Compound & Case & Theory & Remark & E$_{vac}$ − E$_{CBM}$ [eV] \\
\hline
ScGeBiTe$_4$ & two-dimensional (2D) nanosheet, +1.5% biaxial strain in its plane & mTASK & doubtful & 4.84 \\
InTe & sheet & HSE06@PBE & - & 3.69 \\
CdBr$_2$ & two-dimensional (2D) nanosheet, +2% uniaxial strain in its plane, at right angles to a shortest lattice vector & DFT (PBEsol) & - & 3.90 \\
SnS$_2$ & two-dimensional (2D) nanosheet, +2% biaxial strain in its plane & PBEsol+D3(BJ) & - & 5.30 \\
Sb$_5$P & two-dimensional (2D) nanosheet & DFT (r2SCAN) & doubtful: it relaxed to a cell whose proportions differ from the given one's by over 8% & 3.71 \\
CrOCl & sheet, -0.5% uniaxial strain in its plane, at right angles to a shortest lattice vector & PBEsol+U & - & 5.09 \\
Ge2Bi2Se5 & sheet & DFT (PBEsol) & - & 4.88 \\
ScSb3Se4Te2 & sheet & DFT (LDA) & doubtful & 5.00 \\
B2NSb & sheet, +0.75% biaxial strain in its plane & LAK & - & 4.24 \\
SnMoS$_4$ & two-dimensional (2D) nanosheet, +1.6% biaxial strain in its plane & hybrid DFT (HSE06) & - & 5.92 \\
NbReSe$_4$ & two-dimensional (2D) nanosheet & rev-vdW-DF2 & - & 4.19 \\
SnGeSe$_4$ & two-dimensional (2D) nanosheet & vdW-DF-cx & - & 5.63 \\
SnPbSe$_2$ & two-dimensional (2D) nanosheet & DFT (r2SCAN) & doubtful & 4.03 \\
SnTe & two-dimensional (2D) nanosheet & DFT (r2SCAN) & - & 3.32 \\
GeSb$_2$Te$_4$ & two-dimensional (2D) nanosheet, +2% uniaxial strain along a shortest lattice vector, other dimensions held & DFT (PBEsol) & doubtful & 4.90 \\
Ge$_2$S$_3$Se & two-dimensional (2D) nanosheet, on the lattice of Sn2S3Se & HSEsol & - & 5.88 \\
PbI$_2$ & two-dimensional (2D) nanosheet, -0.5% biaxial strain in its plane & HSE06@PBE & - & 3.64 \\
Bi1 Ge1 Sb1 Te4 & ultrathin sheet, biaxial strain ε$_∥$ = +2.4% & DFT (r2SCAN) & doubtful & 5.19 \\
C$_3$NH$_5$Cl & two-dimensional (2D) nanosheet & hybrid DFT (HSE06) & - & 2.11 \\
Al$_2$Si$_2$P$_3$Br$_3$ & two-dimensional (2D) nanosheet & N12-SX & doubtful & 3.14 \\
Sn$_2$S$_3$Se & two-dimensional (2D) nanosheet & DFT (PBEsol) & - & 5.27 \\
TiSn3Se8 & sheet, +1.5% uniaxial strain in its plane, at right angles to a shortest lattice vector & r2SCAN+D3(BJ) & - & 5.91 \\
Sn$_2$PtS$_6$ & two-dimensional (2D) nanosheet & DFT (LDA) & - & 5.11 \\
Sb$_2$S$_3$ & two-dimensional (2D) nanosheet & PBEsol+D3 & - & 4.26 \\
Bi$_2$Te$_3$ & two-dimensional (2D) nanosheet & DFT (PBEsol) & - & 4.22 \\
W$_2$S$_3$Te & two-dimensional (2D) nanosheet & DFT (PBEsol) & doubtful & 4.20 \\
Hg$_6$TeS$_3$Se$_2$ & two-dimensional (2D) nanosheet & DFT (PBEsol) & doubtful & 4.88 \\
GeSSe & two-dimensional (2D) nanosheet, on the lattice of SnSSe & DFT (PBEsol) & doubtful & 6.22 \\
Sn2SeTe & sheet & LAK & doubtful: it relaxed to a cell whose proportions differ from the given one's by over 8% & 3.07 \\